Computed values

HSE gives the (100) surface plane of CaPd₂In₇ [I4/mmm] (4.6 Å film) a workfunction of 3.87 eV.
N12 predicts that Au7CdAg2 [C2/m] has a V/N of 17.5 A^3/atom.
rev-vdW-DF2 predicts that the (100) surface plane of β-tungsten diphosphide (7.9 Å film) has a workfunction of 4.90 eV.
r²SCAN predicts that Ge₅Si₃ [Amm2] has an a of 3.947 angstrom, a unit-cell parameter b of 7.888 angstrom and a c-axis length of 11.15 angstrom.
SG4 predicts that Ga substituting for Al in SrAl2P2 [P63/mmc] (1 in 12) has a substitutional energy of 0.03 eV.
mBEEF predicts that Cd₃HgTe₄ [Amm2] has a calculated largest Eg near the Fermi energy of 0.472 eV and a calculated E_gap (HOMO-LUMO) of 0.472 eV. When Cd0.75Hg0.25Te (alloy, F-43m) is measured, the optical gap is 1.03 eV (film, electrodeposited, annealed at 300 C, optical absorption).
TM gives a substitutional Au impurity at the Sn site (next to 3 S and 3 Se) in Pb₃Sn₃S₄Se₂ [P-1] (1 in 9) (remark: doubtful: it includes the strain energy of another functional's geometry) a substitutional energy of 1.64 eV.
HSE06+D3(BJ) gives Sb substituting for Se (site 4 of 5) in Hf4S2Se5Te [Pm] (1 in 20) (remark: doubtful) a substitutional energy of 3.08 eV.
r²SCAN+D3(BJ) predicts that BiSbSeTe₂ [Cm] has a formation energy per atom of -0.27 eV atom⁻¹.
GGA-PBEsol gives Zn₂Sn₂AsSb₃ [C2] a V/N of 29.5 A^3/atom.
SevenNet-0 (machine-learned potential) gives RuNi₄ [Immm] (remark: without LO-TO splitting) a highest-frequency Γ mode without LO–TO splitting of 257 cm^-1.
HSE gives barium disilicide [C2/m] a calculated band gap of 0.00 eV. When BaSi2 (Pnma) is measured, the band gap is 1.3 eV.
BEEF-vdW predicts that the (010) surface plane of Nb₂W₂Mo [Fmm2] (4.5 Å film) has a workfunction of 4.67 eV.
HSE gives lanthanum(III) selenide [P2₁/m] a calculated band gap of 1.43 eV. Experiment gives La2Se3 (I-43d) a band gap of 2.3 eV.
DFT-LDA predicts that the (010) surface plane of La₃Ni₄Ga₂ [C2/m] (6.3 Å film) (remark: doubtful: it includes the strain energy of another functional's geometry) has a surface energy per unit area of 1.50 J/m^2.
OFR2 predicts that InGaSe₂ [Pmma] (remark: doubtful: it includes the strain energy of another functional's geometry) has a formation energy per atom of -0.59 eV atom⁻¹.
GGA-PBEsol predicts that the (010) surface plane of InAlN₂ [Pna2₁] (6.6 Å film) has a calculated band gap of 1.31 eV. Experiment gives Al0.5In0.5N (alloy, wurtzite, P63mc) an optical gap of 2.56 eV (film, sputtered on sapphire, degenerate n-type 10^20-10^21 cm-3, Burstein-Moss shifted).
HISS predicts that the (100) surface plane of Cd₃Hg₂S₄Te [Imm2] (8.5 Å film) has a calculated direct gap Eg,dir of 1.889 eV.
r²SCAN gives O substituting for N (site 7 of 7) in In3GaAl3N7 [Cm] (1 in 21) an a of 14.50 angstrom, a unit-cell parameter b of 3.272 angstrom, a c-axis length of 8.035 angstrom, a ⟨dNN⟩ (dopant site, 4-fold coordination) of 2.064 angstrom and a relative change in mean atomic volume of 0.464 %.
r²SCAN gives the neutral Ti self-interstitial in hafnium titanate [Pnc2] (24-atom cell) a M_tot per cell of 2 Bohr magnetons and a largest atomic spin magnetic moment of 0.564 Bohr magnetons.
HSE predicts that a substitutional Ge impurity at the Bi site in Y₂BiO₂ [I4/mmm] (1 in 5) has a substitutional energy of 1.19 eV.
GAM predicts that Cd substituting for Mg in MgBeSi2P4 [I-4] (1 in 4) has a substitutional energy of 0.48 eV.
PET-OMat-S (machine-learned potential) gives K₂FeRuO₆ [R3m] an incompressibility of 57 GPa.
r²SCAN+SOC gives Ni₁₁SbGe₄S₁₆ [I-4m2] a density of electronic states g(E) within roughly 0.4 eV on either side of the Fermi level of 0.727 states/eV per atom.